HSE06 gives T′-Pr2CuO4 (I4/mmm) (remark: 4f levels left out) a calculated band gap of 2.25 eV.

PET-OMat corrected by r2SCAN predicts that TbBO3 (R-3c) (temperature: 1200) has a mean linear thermal expansion coefficient from 300 to 1200 K by molecular dynamics with a DFT-corrected potential of 11.8 10⁻⁶/K and a magnitude of the mean linear thermal expansion coefficient from 300 to 1200 K of 11.8 10⁻⁶/K.

HSE06 gives beta-BaZrF6 a calculated band gap of 8.73 eV.

r2SCAN gives BaAcScHfO6 (R3) a density of 7.98 g/cm3, an E_hull (compound itself excluded from the hull) of 21 meV per atom and an atomisation energy per atom of 7.02 eV/atom.

r2SCAN+rVV10 gives TlReO4 (P-1, #2) a net magnetic moment μ of 0.00 μB/atom.

r2SCAN predicts that NiFeF5 (P-1, #2) has a V/N of 11.4 Å^3/atom.

PBE predicts that Rb2TaF7 (P-4m2, #115) has a density of 4.06 g/cm3, an E_hull (compound itself excluded from the hull) of 6 meV per atom and an atomisation energy per atom of 4.98 eV/atom.

HSE06 gives Cs2NaTaS4 (Cmc21) a calculated Eg (direct) of 3.73 eV.

r2SCAN predicts that TmIn (Pm-3m, #221) has a density of 9.35 g/cm3, an E_hull (compound itself excluded from the hull) of 13 meV per atom and a density of states at the Fermi energy of 0.49 per eV per atom.

r2SCAN predicts that ScCoH6 (Fm-3m, #225) has a calculated band gap of 2.06 eV.

r2SCAN gives LiBa4B3N6 (Im-3m) a V/N of 17.3 Å^3/atom.

HSE06 predicts that HgAs2O6 (P-31m) has a calculated Eg (direct) of 3.54 eV, a density of 7.19 g/cm3 and an E_hull (compound itself excluded from the hull) of -42 meV per atom.